Calculated properties

orthorhombic Hf0.5Zr0.5O2 between W(001) electrodes, W atom (bonded to 1 H at 1.79 Å, 1 O at 2.27 Å and 7 W at 2.64 to 3.28 Å; bonded to the added H; in the electrode's outer plane that the polarization points towards) at interstitial H (1.4 Å outside the electrode's outer plane that the polarization points towards) in a stack | r2SCAN ΔSCF (remark: atoms' shifts narrowly missed their lab check; one small model of the interface) | W 4f binding energy shift with respect to the same atom without the defect 0.13 eV